First-principles data

1. LaNi2AsN [Cmcm, orthorhombic], r2SCAN-optimized geometry with lattice parameters a < c < b: HSE06 + Boltzmann transport with a constant mean free path (remark: not checked against measurements) transverse orbital magnetoresistance Δρ/ρ (averaged over three axes, with field times mean free path at 100 T nm) 1.2 %, transverse orbital magnetoresistance Δρ/ρ (averaged over three axes, with field times mean free path at 1000 T nm) 30 %, longitudinal orbital magnetoresistance Δρ/ρ (averaged over three axes, with field times mean free path at 100 T nm) 0.34 %, longitudinal orbital magnetoresistance Δρ/ρ (averaged over three axes, with field times mean free path at 1000 T nm) 7.9 %